[PBEsol] Th4C3P (Pm-3m, No. 221): density = 10.13 g/cc, N(EF) = 0.50 per eV per atom
[r2SCAN+rVV10 with independent particles and HSE06's gap, where absorption reaches 1 per μm] Hf2RbAsS3 (Cm, No. 8), gap: HSE06, wavelength: 589, thickness: 500: photon energy at α = 1 × 10⁴ cm⁻¹ = 0.81 eV